Computed values

compound	symmetry	system	method	remark	result
LaLuO3 (lanthanum lutetium oxide)	Pnma	electron transport	r2SCAN + spin-orbit coupling	-	S (600 K, doping 1e+18 cm⁻³) -751 μV K⁻¹; S (600 K, doping 1e+19 cm⁻³) -553 μV K⁻¹; S (600 K, doping 1e+20 cm⁻³) -356 μV K⁻¹; S (600 K, doping 1e+21 cm⁻³) -173 μV K⁻¹
SrTeSe2	Pm	-	r2SCAN+rVV10 and r2SCAN	signs depend on the cell's orientation	piezoelectric coefficient d11 1.8 pC/N; piezoelectric coefficient d12 -0.5 pC/N; piezoelectric coefficient d13 -0.2 pC/N; piezoelectric coefficient d15 -14.1 pC/N; piezoelectric coefficient d24 21.6 pC/N; piezoelectric coefficient d26 12.1 pC/N
antiperovskite Na3OCl	-	electron transport	r2SCAN + spin-orbit coupling	-	S (600 K, doping 1e+18 cm⁻³) -461 μV K⁻¹; S (600 K, doping 1e+19 cm⁻³) -267 μV K⁻¹; S (600 K, doping 1e+20 cm⁻³) -102 μV K⁻¹
Ag2Cu2TiS4	I-42m	-	DFT (r2SCAN)	-	effective longitudinal optical phonon frequency 26 meV